[r2SCAN] CuAgGeS₂Te (Cm), +1.5% (010) biaxial strain: lattice constant a = 13.18 Å, lattice constant b = 3.970 Å, lattice constant c = 5.926 Å, density = 5.164 g/cm³, mean distance to the nearest neighbour = 2.365 Å, shortest distance from Ge to its first shell of neighbours = 2.221 Å
[r2SCAN+rVV10] W₃Te₅O (Cm): hole mass (harmonic mean over directions) = 0.914 m_e
[HSEsol] CaTi₂Pt₂ (I4/mmm) (remark: without LO-TO splitting): top optical phonon = 313 cm-1
[TM] Ca₂ZnSnN (P4/mmm): density of states within about 0.2 eV of the Fermi level = 0.358 states/eV per atom
[r2SCAN+D3(BJ)] CdHgZn₂S₄ (R3m), -4.5% [112̄0] uniaxial strain, lateral dimensions fixed: energy relative to the unstrained cell = 14.18 meV/atom, uniaxial stress, positive in tension = -4.580 GPa
[r2SCAN] MnNi2Ga (Fm-3m): density of states within about 0.2 eV of the Fermi level = 0.703 states/eV per atom, mean Fermi velocity = 4.130 10⁵ m/s, spin polarisation near the Fermi level = -50.37 %, largest spin moment on one atom = 3.753 μB; vs expt.: ordered moment = 2.27 μB (for Mn, 230 K, Mn on Mn site)
[HSE06] LaTaNbCu2 (I-4m2), on the lattice of LaTaNbIr2: density of states within about 0.2 eV of the Fermi level = 0.986 states/eV per atom
[MS-B86bl] PtGe₂ (Pnnm): density of states within about 0.2 eV of the Fermi level = 0.347 states/eV per atom
[PBEsol] Ba₃AsBr₃ (Pm3̄m): elastic constant C44 = 9.40 GPa, Poisson's ratio (Hill average) = 0.269, longitudinal speed of sound in a polycrystal = 3.378 km/s, transverse speed of sound in a polycrystal = 1.899 km/s, elastic Debye temperature = 184.5 K
[HSE12] BeCd3TeS3 (R3m) (remark: without LO-TO splitting): top optical phonon = 452 cm-1
[r2SCAN+D3(BJ)-ATM] InGa₂AlO₆ (R3̄), -0.75% (0001) biaxial strain (remark: without LO-TO splitting): top optical phonon = 719 cm-1
[HSE06] ω-Zr: lowest optical phonon at the zone centre (negative if imaginary) = 109.2 cm⁻¹
[LDA] Cu2CdPbS2Se2 (Fmm2), on the lattice of Cu2CdVS2Se2: density of states within about 0.2 eV of the Fermi level = 0.137 states/eV per atom
[r2SCAN] K₂MgZnAs₂ (P4̄m2): mean electron mass = 0.15 m_e
[r2SCAN] CaRhO₆Br (P312) (remark: doubtful): mean electronic relative permittivity = 8.377, long-wavelength refractive index (mean over directions) = 2.894
[LDA] Sc₂Br₄ICl (Cm) (remark: doubtful: it includes the strain energy of another functional's geometry): energy of mixing from ScBr2I and ScBr2Cl in the C2/m structure = 2.165 meV/atom